According to DFT (PBEsol), Mg2PbSe2Te in Cmc21, No. 36 has a calculated band-gap energy of 1.65 eV.
According to WC, a (001) film of Fe4Al3 (about 10 Å thick ({100} on the underlying cubic axes), with Ga for the outermost Al) has a calculated band-gap energy of 0.00 eV.
According to HSE06 hybrid DFT, Ti8C3N2 in C2/m, No. 12 has a calculated band-gap energy of 0.00 eV.
At the optB88-vdW level, copper hafnium sulfide (Cu2HfS3) in P21/m, No. 11 shows a calculated band-gap energy of 0.60 eV.
At the r2SCAN meta-GGA level, the (100) face of LaRhGa intermetallic in P4/nmm, No. 129 (t_film = 4.3 Å) shows a calculated band-gap energy of 0.00 eV.
According to r²SCAN+SOC, the (11-20) face of YPd2ZnGa2 intermetallic in P-3m1, No. 164 (t_film = 8.5 Å) has a calculated band-gap energy of 0.00 eV.
According to HISS, calcium gold antimonide (Ca6AuSb2) in P-62m, No. 189 has a calculated band-gap energy of 0.00 eV.
At the HSE06 hybrid DFT level, magnesium cobalt boride (MgCo2B2) in I4/mmm, No. 139 shows a calculated band-gap energy of 0.00 eV.
At the HSE06 hybrid DFT level, BaPt2Au3 intermetallic in P6/mmm, No. 191 shows a calculated band-gap energy of 0.00 eV.
According to DFT (PBEsol), cesium cadmium indium phosphide (CsCdInP2) in C2/m, No. 12 has a calculated band-gap energy of 0.61 eV.
According to HSE06 hybrid DFT, the (11-20) face of lithium gold carbide (LiAuC2) in P-6m2, No. 187 (t_film = 9.4 Å) has a calculated band-gap energy of 2.27 eV.
At the SCAN+rVV10 level, the (110) face of NbW2Ge2Si4 in I4mm, No. 107 (t_film = 9.2 Å) shows a calculated band-gap energy of 0.00 eV.